Si at the fcc Cu Σ13(510)[001] STGB, taking the place of copper atoms, 1.02 solute atoms per square nanometre / r2SCAN meta-GGA / nearest-neighbour Si–Cu spacing (minimum): 2.29 Å / q_Bader(Si solute): 0.18 e / additional expansion perpendicular to the boundary plane vs. the clean boundary: -0.01 Å